With HSE06, we obtain for Ba2V3O9 (space group P21) (+0.5% biaxial strain parallel to (001)) a magnetic moment per atom of 0.1 μB per atom. Calculations on TiAg (space group Pmma) with MS-B86bl yield a magnetic moment per atom of 0.7 μB per atom.